Relaxed structures from a DFT study of a free-standing (112) film of 8 cation layers cut from tetragonal (P42/nmc) HfO2; indexed on a 3.6 × 3.6 × 5.2 Å cell, with 3 × (O replaced by 2 F) on each face per 36 Å² cell

They can include metastable forms, forms that only their symmetry keeps from distorting, and reference structures, such as a clean host or a free molecule. Many lattices were held, and may come from another functional. Learned potentials proposed many of the starting structures, and made any amorphous part.

A film (12 F, 16 Hf and 26 O atoms), relaxed in r2SCAN+rVV10:
54
Lattice="5.0421 0 0 0 7.2123 0 0 0 30.5" pbc="T T F"
F 2.616 0.261 7.029
F 2.595 4.013 7.004
F 0.398 0.896 8.638
F 0.488 3.32 8.721
F 3.747 5.735 8.692
Hf 2.337 0.225 8.887
Hf 2.451 4.054 8.868
O 3.042 2.146 9.195
O 1.348 5.692 9.375
Hf 4.759 2.084 10.343
O 3.65 0.162 10.565
O 3.834 4.162 10.725
Hf 5.023 5.895 10.84
F 1.368 3.415 10.9
O 1.128 0.651 10.973
O 1.452 5.621 12.217
O 4.026 2.015 12.266
Hf 2.544 0.429 12.496
Hf 2.712 4.02 12.617
O 3.922 6.001 12.719
O 1.709 2.311 13.095
O 4.163 3.889 14.06
O 1.295 0.167 14.162
Hf 0.073 2.12 14.238
O 3.804 0.571 14.514
O 1.613 4.442 14.505
Hf 0.033 5.787 14.456
O 1.073 2.065 16.017
Hf 2.471 0.55 16.073
O 3.811 5.653 16.068
O 3.561 2.481 16.322
Hf 2.397 4.174 16.34
O 1.24 6.17 16.428
O 0.857 4.03 17.612
O 3.612 0.35 17.784
Hf 4.822 2.346 17.912
Hf 4.979 5.919 18.047
O 1.055 0.783 18.293
O 3.528 4.297 18.28
O 1.403 5.764 19.584
Hf 2.465 0.477 19.703
O 3.75 2.143 19.711
F 1.225 2.895 19.889
O 3.895 6.222 19.957
Hf 2.827 4.272 20.211
O 1.09 0.722 21.19
O 4.645 4.235 21.217
Hf 0.195 6.135 21.627
Hf 4.843 2.274 21.68
F 3.72 0.525 21.889
F 2.753 2.872 21.869
F 2.104 5.344 21.913
F 0.222 2.449 23.496
F 4.96 6.042 23.487

A film (12 F, 16 Hf and 26 O atoms), relaxed in r2SCAN+rVV10:
54
Lattice="5.0421 0 0 0 7.2123 0 0 0 30.4" pbc="T T F"
F 2.592 0.583 7.01
F 2.326 3.775 7.006
F 3.296 5.745 8.482
F 0.335 1.036 8.56
F 0.215 3.431 8.558
Hf 2.263 0.349 8.845
Hf 2.189 4.021 8.865
F 0.955 5.834 9.063
O 2.933 2.207 9.241
Hf 4.735 2.182 10.305
O 3.577 0.102 10.471
O 3.551 4.298 10.611
O 1.058 0.621 10.84
O 1.03 3.765 10.765
Hf 4.937 5.823 10.922
O 3.9 2.097 12.165
O 1.384 5.76 12.295
Hf 2.455 0.483 12.45
Hf 2.469 3.987 12.405
O 3.864 6.01 12.644
O 1.5 2.293 12.881
O 3.723 3.893 14.047
O 1.189 0.258 14.143
Hf 4.995 2.242 14.237
O 3.692 0.634 14.386
O 1.179 4.232 14.394
Hf 5.015 5.879 14.364
O 1.259 2.125 15.933
Hf 2.473 4.056 15.966
O 3.747 5.653 15.972
Hf 2.507 0.468 16.1
O 3.831 2.56 16.147
O 1.24 6.058 16.231
O 4.148 0.454 17.317
O 1.329 4.014 17.692
Hf 0.075 2.269 17.772
Hf 4.951 5.885 17.875
O 1.501 0.688 18.101
O 3.889 4.099 18.153
F 3.742 1.862 19.39
O 3.544 6.251 19.475
Hf 2.403 4.265 19.561
O 1.029 5.778 19.67
O 1.197 2.567 19.842
Hf 2.141 0.503 20.043
O 3.767 4.04 21.016
O 0.411 0.524 21.159
Hf 4.702 5.846 21.449
Hf 4.935 2.461 21.554
F 3.012 1.645 21.663
F 1.11 4.267 21.695
F 2.729 6.449 21.734
F 4.831 5.918 23.323
F 0.235 2.412 23.394

A film (12 F, 16 Hf and 26 O atoms), relaxed in r2SCAN+rVV10:
54
Lattice="5.0421 0 0 0 7.2123 0 0 0 30.5" pbc="T T F"
F 2.373 0.41 6.978
F 2.41 3.888 7.01
F 4.601 4.507 8.615
F 1.248 2.153 8.662
F 4.494 6.93 8.692
Hf 2.532 0.461 8.84
Hf 2.656 3.84 8.871
O 1.949 5.761 9.174
O 3.65 2.091 9.336
Hf 0.228 5.702 10.311
O 1.335 3.777 10.555
O 1.155 0.571 10.69
Hf 4.994 2.299 10.818
O 3.859 4.266 10.942
F 3.624 7.027 10.879
O 3.486 2.026 12.155
O 0.958 5.665 12.237
Hf 2.438 4.025 12.475
Hf 2.274 0.411 12.586
O 1.039 2.375 12.704
O 3.275 5.906 13.066
O 0.93 0.279 14.134
O 3.72 3.752 14.112
Hf 4.919 5.757 14.19
O 3.487 0.787 14.473
Hf 5.008 2.193 14.482
O 1.221 4.216 14.458
O 1.307 2.128 16.043
Hf 2.561 4.152 16.02
O 4.079 5.561 16.026
Hf 2.649 0.586 16.308
O 3.851 2.595 16.386
O 1.594 6.065 16.366
O 4.291 0.44 17.435
O 1.485 3.97 17.797
Hf 0.251 5.935 17.914
Hf 0.088 2.32 18.025
O 1.566 0.679 18.264
O 4.079 4.321 18.344
O 3.709 2.08 19.557
F 3.945 6.532 19.622
Hf 2.573 4.046 19.683
O 1.372 5.774 19.81
O 1.192 2.567 19.945
Hf 2.299 0.643 20.189
O 3.92 4.254 21.163
O 0.579 0.583 21.328
Hf 4.914 2.505 21.629
Hf 5.037 5.884 21.66
F 1.28 4.192 21.836
F 3.075 6.626 21.808
F 2.97 1.837 21.885
F 0.121 2.46 23.49
F 0.156 5.932 23.522
